Zr3Pt4Si4 (C2/m), Bi at the Si position (Bi_Si) (next to 6 Pt and 3 Zr), 1 in every 12 substituted | SOGGA | electronic density of states near the Fermi level (within about 0.4 eV): 0.394 states/eV per atom
Hf3Zr3CN3 (Cm), Bi at the Hf position (Bi_Hf) (next to 3 N), 1 in every 9 substituted | r2SCAN | electronic density of states near the Fermi level (within about 0.4 eV): 0.386 states/eV per atom
NbVO4 (Cmcm) | PBEsol+SOC | electronic density of states near the Fermi level (within about 0.4 eV): 0.480 states/eV per atom | largest local spin magnetic moment μ_spin: 1.764 μB | largest magnitude of the atomic orbital moment μ_L: 0.065 μB
Ba2MgBiO6 (Fm-3m) | r2SCAN | electronic density of states near the Fermi level (within about 0.4 eV): 0.735 states/eV per atom
Ti6NO2 (P-31m) | AM05 | electronic density of states near the Fermi level (within about 0.4 eV): 0.696 states/eV per atom
merenskyite (PdTe2) | LDA | electronic density of states near the Fermi level (within about 0.4 eV): 0.465 states/eV per atom
delta-Pd2Al3 (P-3m1), vanadium at the Pd position, 1 in every 18 substituted | MS-PBEl | electronic density of states near the Fermi level (within about 0.4 eV): 0.275 states/eV per atom | electron spin polarization in an energy window around E_F: 2.59 % | total magnetic moment per cell: 3.307 μB | largest local spin magnetic moment μ_spin: 2.376 μB
keithconnite (Pd20Te7) | r2SCAN | electronic density of states near the Fermi level (within about 0.4 eV): 0.432 states/eV per atom
ordered Hf0.5Zr0.5Sb0.5As0.5 (P-3m1), neutral As vacancy (V_As) (next to 6 Hf), simulation box of 32 atoms | HSE06 | electronic density of states near the Fermi level (within about 0.4 eV): 0.391 states/eV per atom
Mg3Ag4Al (I4/mmm), Ca at the Mg position (Ca_Mg) (14-fold site), 1 in every 15 substituted | HSE06 | electronic density of states near the Fermi level (within about 0.4 eV): 0.220 states/eV per atom
ScGe (Pnma), Pb at the Ge position (Pb_Ge), 25% Pb doping | LDA | electronic density of states near the Fermi level (within about 0.4 eV): 0.569 states/eV per atom
Ge2Si3C3 (Amm2), neutral Si vacancy (V_Si) (3-fold site), simulation box of 32 atoms | v2-sregTM | electronic density of states near the Fermi level (within about 0.4 eV): 0.109 states/eV per atom